Calculated properties

Formula; Symmetry; System; Theory; Remark; Result
Pd2B; C2/m; on the lattice of Ni2B; r2SCAN-L; -; density of states within about 0.2 eV of the Fermi level 0.231 states/eV per atom
ZnRh2Co; Cmmm, #65; on the lattice of IrRh2Zn; HSE; "doubtful; without LO-TO splitting"; top optical phonon 242 cm-1